{"compound": "Ge₄C", "space_group": "R3m, No. 160", "system": "biaxial ε∥ = +2%, (0001) plane", "method": "optPBE-vdW", "mean density of states in a window of roughly ±0.2 eV centred on EF [states/eV per atom]": 0.107}
{"compound": "BaSrMg4", "space_group": "F-43m", "method": "DFT (LDA)", "mean density of states in a window of roughly ±0.2 eV centred on EF [states/eV per atom]": 0.883}
{"compound": "Sn₂SSe₂Te", "space_group": "P3m1, No. 156", "method": "r2SCAN+rVV10", "mean density of states in a window of roughly ±0.2 eV centred on EF [states/eV per atom]": 0.159}
{"compound": "D03 Cu₃Al", "method": "MGGAC", "mean density of states in a window of roughly ±0.2 eV centred on EF [states/eV per atom]": 0.256, "mean magnitude of the group velocity on the Fermi surface [10⁵ m/s]": 12.23}
{"compound": "TiPtCu₂", "space_group": "Cmcm, No. 63", "method": "DFT-PBEsol", "mean density of states in a window of roughly ±0.2 eV centred on EF [states/eV per atom]": 0.857, "Voigt–Reuss–Hill shear modulus [GPa]": 57.92, "polycrystalline Young's modulus (Hill) [GPa]": 157.6, "isotropic Poisson ratio (VRH)": 0.360, "longitudinal wave velocity of the polycrystalline aggregate [km s⁻¹]": 4.795, "aggregate shear-wave velocity VS [km s⁻¹]": 2.240}
{"compound": "ScZnGa₅", "space_group": "P4/mmm, No. 123", "system": "cell parameters taken from YZnGa₅", "method": "HISS", "mean density of states in a window of roughly ±0.2 eV centred on EF [states/eV per atom]": 0.289}
{"compound": "WMoPt2Al4", "space_group": "Pmmm", "method": "vdW-DF2", "mean density of states in a window of roughly ±0.2 eV centred on EF [states/eV per atom]": 0.856}
{"compound": "ZnHf₄InC₂", "space_group": "P-6m2, No. 187", "method": "DFT (LDA)", "mean density of states in a window of roughly ±0.2 eV centred on EF [states/eV per atom]": 0.566}
{"compound": "NbTaAl6", "space_group": "P4/mmm", "method": "vdW-DF-cx", "remark": "doubtful: the average over energy may be far from the value at the Fermi level itself, and can even change the other way", "mean density of states in a window of roughly ±0.2 eV centred on EF [states/eV per atom]": 0.141}
{"compound": "Sn₅Ge₃", "space_group": "P1, No. 1", "method": "DFT (r2SCAN)", "mean density of states in a window of roughly ±0.2 eV centred on EF [states/eV per atom]": 0.246}
{"compound": "ScNb₃", "space_group": "P6₃/mmc, No. 194", "method": "DFT (LDA)", "mean density of states in a window of roughly ±0.2 eV centred on EF [states/eV per atom]": 1.313}
{"compound": "Ti₅Te", "space_group": "C2/m, No. 12", "system": "cell parameters taken from Zr₅Te", "method": "DFT-PBEsol", "mean density of states in a window of roughly ±0.2 eV centred on EF [states/eV per atom]": 1.545}
{"compound": "Ru₂PdAl₃", "space_group": "Cmmm, No. 65", "method": "r2SCAN-L", "mean density of states in a window of roughly ±0.2 eV centred on EF [states/eV per atom]": 0.212}
{"compound": "Ti₃MoCu₂", "space_group": "P4/mmm, No. 123", "method": "DFT (LDA)", "mean density of states in a window of roughly ±0.2 eV centred on EF [states/eV per atom]": 1.192}
{"compound": "BaCuZnAs₂", "space_group": "I-4m2, No. 119", "method": "MS-B86bl", "mean density of states in a window of roughly ±0.2 eV centred on EF [states/eV per atom]": 0.390}
{"compound": "SrTl₂Sb₂", "space_group": "R-3m, No. 166", "method": "DFT (LDA)", "mean density of states in a window of roughly ±0.2 eV centred on EF [states/eV per atom]": 0.165}
{"compound": "Ru₃NiAl₄", "space_group": "Pmmm, No. 47", "method": "r2SCAN+rVV10", "mean density of states in a window of roughly ±0.2 eV centred on EF [states/eV per atom]": 0.487}
{"compound": "MoNi₃", "space_group": "I4/mmm, No. 139", "system": "cell parameters taken from MoPt₃", "method": "SCAN+rVV10", "mean density of states in a window of roughly ±0.2 eV centred on EF [states/eV per atom]": 0.820, "mean magnitude of the group velocity on the Fermi surface [10⁵ m/s]": 2.645, "spin polarization near EF [%]": 14.75, "maximum spin magnetic moment on a single atom [μ_B]": 0.343}
{"compound": "Pt₄SiGe₃", "space_group": "Cm, No. 8", "method": "AM05", "mean density of states in a window of roughly ±0.2 eV centred on EF [states/eV per atom]": 0.362}
{"compound": "La3YBi4", "space_group": "Cmmm", "method": "DFT (r2SCAN)", "mean density of states in a window of roughly ±0.2 eV centred on EF [states/eV per atom]": 0.088}
{"compound": "FeCr₂S₄", "space_group": "C2/m, No. 12", "system": "biaxial ε∥ = -0.8%, (001) plane", "method": "DFT (LDA)", "mean density of states in a window of roughly ±0.2 eV centred on EF [states/eV per atom]": 0.720}
{"compound": "ScHf3Nb2", "space_group": "P-62m", "system": "on the lattice of ScHf3Zr2", "method": "DFT-PBEsol", "mean density of states in a window of roughly ±0.2 eV centred on EF [states/eV per atom]": 1.296, "isotropically averaged Drude plasma energy [eV]": 2.483, "ħω_p,ab [eV]": 2.487, "ωp ∥ c [eV]": 2.477, "direction-averaged ρλ [10⁻¹⁶ Ω m²]": 17.32, "basal-plane ρλ [10⁻¹⁶ Ω m²]": 17.50}
{"compound": "Zn4Si", "space_group": "Im-3m", "system": "on the lattice of Au4Si", "method": "r2SCAN+SOC", "mean density of states in a window of roughly ±0.2 eV centred on EF [states/eV per atom]": 0.312}
{"compound": "TiNb₂CN₂", "space_group": "Amm2, No. 38", "method": "AM05", "mean density of states in a window of roughly ±0.2 eV centred on EF [states/eV per atom]": 0.698}